Simulation summary

crystal  space group  method  remark  formation energy [eV/atom]  experimental value
C3H5N3O8  No. 36  LDA  doubtful: it includes the strain energy of another functional's geometry  -0.53  -
HfCrNb2C4  C2/m  MACE-MPA-0 (machine-learned potential)  -  -0.47  -
ordered In0.625Ga0.125Al0.25Sb  No. 8  PBEsol  -  0.01  -
Sn2Ge5Se7  No. 166  MACE-MPA-0 (machine-learned potential)  -  -0.27  -
AgCu2SbSe4  No. 121  PBEsol  -  -0.12  -
SnSSe  No. 31  r2SCAN  doubtful: it includes the strain energy of another functional's geometry  -0.47  -
intermetallic MnAl6Sn2  No. 189  PBEsol  -  -0.03  -
Sn2WSe4Te2  No. 156  PET-OMAD-S (machine-learned potential)  doubtful: it includes the strain energy of another functional's geometry  -0.09  -
silver aluminum selenide AgAlSe2  No. 156  PBEsol  -  -0.53  -
UPTe  No. 139  LDA  -  -0.69  -
CsCl-type NiAl  -  r2SCAN-L  doubtful: it includes the strain energy of another functional's geometry  -0.66  formation enthalpy -118 kJ/mol
C8H5ClP4  No. 2  SOGGA  doubtful: it includes the strain energy of another functional's geometry  0.26  -
rubidium potassium selenide RbKSe5  No. 8  HSE06  doubtful: it includes the strain energy of another functional's geometry  -0.60  -
palladium selenide PdSe  No. 166  vdW-DF2  -  -0.18  -
C24F16N2  No. 14  LDA  doubtful: it includes the strain energy of another functional's geometry  -0.69  -
intermetallic IrPt  No. 221  vdW-DF2  -  0.31  -
intermetallic CdZr2Mo  No. 123  revTPSS  -  -0.13  -
intermetallic Ti4Co2AuIn4  No. 10  BEEF-vdW  -  -0.24  -
AlGaS2Te  No. 78  r2SCAN  -  -0.87  -
ordered Mg0.2Cd0.4Hg0.4Se  No. 20  PBEsol  doubtful: it relaxed to a cell whose proportions differ from the given one's by over 8%  -0.54  -
VMnIrNi  Pmmm  LDA  -  -0.31  -
barium strontium molybdenum oxide Ba2SrMoO6  No. 225  LDA  -  -3.09  -
Cd3Sn4S3Se4  R3m  r2SCAN  -  -0.51  -
intermetallic Mn2Pt3Au3  No. 47  PBEsol  -  -0.18  -